Task: estimate the r2SCAN result for a K2 N2 O5(411) slab [#46].
Answer: surface energy 0.2 J/m²

Task: estimate the r2SCAN result for the (11-21) surface of Zr6CoBi2 [P-62m] (no spin).
Answer: surface energy 1.5 J/m²

Q: What does r2SCAN give for the (110) surface of YIrSi [P213]?
A: The surface energy is 1.7 J/m².

Task: estimate the r2SCAN+rVV10 result for the (112) face of AgPbBr3 (silver lead bromide) [#63].
Answer: surface energy 0.3 J/m²

Task: estimate the r2SCAN result for the (0001) face of Hf4SnN3 (hafnium tin nitride) [#194].
Answer: surface energy 1.4 J/m²

Task: estimate the r2SCAN result for the (11-20) face of Zr5Sn3Si (zirconium tin silicide) [#193].
Answer: surface energy 1.6 J/m²

Q: What does r2SCAN give for the (112) surface of Pr2AuP3 [Pnma] (remark: perhaps lowered by a distortion)?
A: The surface energy is 0.9 J/m².

Q: What does r2SCAN give for the (20-21) face of ScOsGe (scandium osmium germanide) [#189]?
A: The surface energy is 2.0 J/m².

Task: estimate the r2SCAN result for an intermetallic TaBe12(112) slab [#139].
Answer: surface energy 2.5 J/m²

Task: estimate the r2SCAN+rVV10 result for the (01-18) face of SrPb3S4 (strontium lead sulfide) [#166].
Answer: surface energy 0.4 J/m²

Task: estimate the r2SCAN+U result for the (111) surface of Cu2Ge3O8 [C2/m].
Answer: surface energy 0.8 J/m²

Q: What does r2SCAN+rVV10 give for the (114) surface of BaZnAsF [P4/nmm]?
A: The surface energy is 0.8 J/m².

Task: estimate the r2SCAN result for the (321) surface of SrCu9Si2 [I41/amd].
Answer: surface energy 1.4 J/m²

Q: What does r2SCAN+U give for a lithium iron(III) oxide(101) slab [#92] (remark: may be polar)?
A: The surface energy is 1.3 J/m².

Q: What does r2SCAN+rVV10 give for the (010) surface of Rb2ZrO3 [Pnma]?
A: The surface energy is 0.5 J/m².

Task: estimate the r2SCAN result for the (100) face of Fe2Ni8Ge (iron nickel germanide) [#12].
Answer: surface energy 2.1 J/m²

Q: What does r2SCAN give for a shandite-type Pd3Tl2S2(0001) slab?
A: The surface energy is 0.3 J/m².

Q: What does LDA give for a C3 O2 Y8(310) slab [#12]?
A: The surface energy is 1.3 J/m².

Q: What does r2SCAN give for an intermetallic Ti2Nb3Mo4(101) slab [#139]?
A: The surface energy is 2.5 J/m².

Q: What does r2SCAN give for a c-boron nitride(110) slab (alt. termination)?
A: The surface energy is 3.0 J/m².

Q: What does r2SCAN give for the (101) face of TiNbAs (titanium niobium arsenide) [#62]?
A: The surface energy is 1.9 J/m².

Q: What does r2SCAN give for an Al2 Ge1 N4 Zn1(120) slab [#31]?
A: The surface energy is 2.1 J/m².

Q: What does r2SCAN give for the (210) face of Ni3PdGe4 (nickel palladium germanide) [#11] (spin-paired calculation)?
A: The surface energy is 1.3 J/m².

Task: estimate the r2SCAN result for the (010) surface of FeB2O4 [Pbcn].
Answer: surface energy 0.6 J/m²